Compound	Case	Method	Remark	Lowest stable charge state [e]
rhombohedral AlLaO3	Ru interstitial	r2SCAN with HSE06 band edges	a lower state may be missing; a further charge may be stable	0.00